With r2SCAN+rVV10, we obtain for Sc<sub>2</sub>MoGa<sub>5</sub> (space group I4mm, no. 107) a formation energy of -0.45 eV per atom.
With r2SCAN meta-GGA, we obtain for SrNi<sub>3</sub>Si<sub>2</sub> (space group P6/mmm, no. 191) a formation energy of -0.48 eV per atom.
Calculations on Y4InGa3Se2 (space group Pm) with HSE06 hybrid DFT yield a formation energy of -1.24 eV per atom.
Calculations on MnPt5 (space group Cmmm) with GGA-PBEsol yield a formation energy of -0.21 eV per atom.
Calculations on RuRh<sub>3</sub> (space group P4/mmm, no. 123) with SCAN+rVV10 (remark: doubtful: it includes the strain energy of another functional's geometry) yield a formation energy of 0.02 eV per atom.
Calculations on SrSnN<sub>2</sub> (space group I-42d, no. 122) with r2SCAN meta-GGA yield a formation energy of -0.49 eV per atom.
Calculations on Pd<sub>2</sub>Ni<sub>2</sub>GeSi (space group P4mm, no. 99) with HSE06 hybrid DFT yield a formation energy of -0.67 eV per atom.
With DFT-LDA, we obtain for K6OTe2 (space group Fm-3m) a formation energy of -1.13 eV per atom.
Calculations on CaNi<sub>3</sub>ZnAl (space group P2/m, no. 10) with OFR2 yield a formation energy of -0.35 eV per atom.
Calculations on Zr<sub>4</sub>GeC<sub>2</sub>S (space group P-6m2, no. 187) with DFT-LDA yield a formation energy of -1.23 eV per atom.
Calculations on zinc metasilicate ilmenite with r2SCAN-L yield a formation energy of -2.25 eV per atom. As measured, ZnSiO3 (phase not stated) has a formation enthalpy of -1260 kJ/mol (298 K).
Calculations on Ru<sub>2</sub>IrNi (space group Pmm2, no. 25) with GGA-PBEsol yield a formation energy of 0.05 eV per atom.
With r2SCAN+D3(BJ)-ATM, we obtain for ZnSnPAs (space group R3m, no. 160) a formation energy of -0.22 eV per atom.
With GGA-PBEsol, we obtain for Zr2GaN (space group P63/mmc) a formation energy of -1.28 eV per atom.
Calculations on InZn2 (space group C2/m) with HSE06 hybrid DFT yield a formation energy of 0.09 eV per atom.
With r2SCAN meta-GGA, we obtain for Sr<sub>5</sub>Mg<sub>3</sub>Ge<sub>4</sub> (space group P-43m, no. 215) a formation energy of -0.49 eV per atom.
Calculations on Ti<sub>3</sub>S<sub>5</sub>Se (space group R3, no. 146) with HSE06+D3(BJ) yield a formation energy of -1.54 eV per atom.
Calculations on Rb<sub>2</sub>CsTcO<sub>4</sub> (space group I-4, no. 82) with MACE-MPA-0 (machine-learned potential) yield a formation energy of -1.63 eV per atom.
Calculations on Hg<sub>7</sub>S<sub>2</sub>Se<sub>3</sub>Te<sub>2</sub> (space group R3m, no. 160) with GGA-PBEsol yield a formation energy of -0.16 eV per atom.
Calculations on Mg2BiSbO6 (space group R-3) with r2SCAN+rVV10 yield a formation energy of -2.06 eV per atom.
With HSE06 hybrid DFT, we obtain for MgNiO2 (space group Pmmm) a formation energy of -2.16 eV per atom.
With r2SCAN+D3(BJ), we obtain for AlGaSe2 (space group Cm) a formation energy of -0.75 eV per atom.
Calculations on MoS3 (space group Imma) with PET-MAD-S 1.6 (machine-learned potential) yield a formation energy of -0.43 eV per atom. When MoS3 (phase not stated) is measured, the formation enthalpy is -61.2 kcal/mol (298 K).
Calculations on Al2SeSH2 (space group P1) with r2SCAN+D3(BJ) yield a formation energy of -0.61 eV per atom.